First-principles data

With r2SCAN+U+rVV10, we obtain for Br4MnTl2 (space group P21/m, monoclinic) a magnetization M of 0.00 μB/atom. Calculations on FeH10O16P4 (space group P-1, triclinic) with r2SCAN+U+rVV10 yield a magnetization M of 0.13 μB/atom. With r2SCAN+U, we obtain for AgCuO4P (space group I-4, tetragonal) a magnetization M of 0.00 μB/atom. Calculations on Al4Fe3Ir (space group Pmmm, orthorhombic) with r2SCAN meta-GGA yield a magnetization M of 0.21 μB/atom. Calculations on Sr6MgAu2 (space group Immm) with r2SCAN meta-GGA yield a magnetization M of 0.00 μB/atom. With r2SCAN+rVV10, we obtain for LiPu2Rb3Se6 (space group C2/m, monoclinic) a magnetization M of 0.67 μB/atom. With r2SCAN+rVV10, we obtain for NbNiSe5 (space group Cmcm, orthorhombic) a magnetization M of 0.00 μB/atom. Calculations on KLi3S12U4 (space group Im-3, cubic) with r2SCAN meta-GGA yield a magnetization M of 0.00 μB/atom. Calculations on Ag2Cl6NaPu (space group R-3, rhombohedral) with r2SCAN+U yield a magnetization M of 0.50 μB/atom. With r2SCAN+U, we obtain for Ba3Mn2O9Sc (space group P-3m1, trigonal) a magnetization M of 0.47 μB/atom. With r2SCAN meta-GGA, we obtain for CuNiRh2 (space group P4mm, tetragonal) a magnetization M of 0.32 μB/atom. With r2SCAN+U, we obtain for F7KRb2V2 (space group I4/mmm, tetragonal) a magnetization M of 0.00 μB/atom. With r2SCAN meta-GGA, we obtain for CsNaO8Ru2 (space group C2/m, monoclinic) a magnetization M of 0.00 μB/atom. With r2SCAN meta-GGA, we obtain for Al2SbZr5 (space group I4/mcm, tetragonal) a magnetization M of 0.00 μB/atom. With r2SCAN+rVV10, we obtain for MgMnSe2 (space group R3m, rhombohedral) a magnetization M of 0.00 μB/atom. Calculations on BaCo2Ge2 (space group I4/mmm, tetragonal) with r2SCAN meta-GGA yield a magnetization M of 0.00 μB/atom. With r2SCAN meta-GGA, we obtain for Au5Pd6V (space group Immm, orthorhombic) a magnetization M of 0.00 μB/atom. Calculations on C4NaO12Zn3 (space group R32, rhombohedral) with r2SCAN meta-GGA yield a magnetization M of 0.05 μB/atom. With r2SCAN+U, we obtain for F6KRb2V (space group P-1, triclinic) a magnetization M of 0.20 μB/atom. Calculations on Sr18Ni13O42 (space group P1) with r2SCAN+U yield a magnetization M of 0.05 μB/atom. Calculations on CrNb2 (space group I4/mmm, tetragonal) with r2SCAN meta-GGA yield a magnetization M of 0.11 μB/atom. With r2SCAN meta-GGA, we obtain for BaCoGe2Ni (space group I-4m2, tetragonal) a magnetization M of 0.00 μB/atom. Calculations on AgCl6RbTl (space group C2, monoclinic) with r2SCAN+rVV10 yield a magnetization M of 0.00 μB/atom. Calculations on FeNi3P2 (space group Ibam, orthorhombic) with r2SCAN meta-GGA yield a magnetization M of 0.00 μB/atom.